{"compound": "ReIn2H5", "space_group": "I4mm, no. 107", "method": "r2SCAN meta-GGA", "non-SOC r2SCAN band gap [eV]": 1.30}
{"compound": "Fe3S8", "space_group": "R-3, no. 148", "method": "r2SCAN meta-GGA", "single-crystal elastic constant C11 [GPa]": 217, "single-crystal elastic constant C12 [GPa]": 48.9, "single-crystal elastic constant C13 [GPa]": 54.2, "single-crystal elastic constant C33 [GPa]": 211, "single-crystal elastic constant C44 [GPa]": 106, "single-crystal elastic constant C14 [GPa]": 19.8}
{"compound": "KCoMnS3", "space_group": "P21/m, no. 11", "method": "r2SCAN shifted to the HSE06 gap", "calculated E_onset − E_g [eV]": 0.80, "direct absorption edge (α = 10 μm⁻¹) [eV]": 1.43, "photovoltaic efficiency limit of a 0.5 μm film from direct optical transitions [%]": 9.6}
{"compound": "BaPdTeO6", "space_group": "P312, no. 149", "method": "HSE06 hybrid DFT", "calculated E_g (direct) [eV]": 3.32, "calculated fundamental gap including spin–orbit effects [eV]": 3.27, "calculated smallest same-k valence-to-conduction gap with SOC [eV]": 3.27}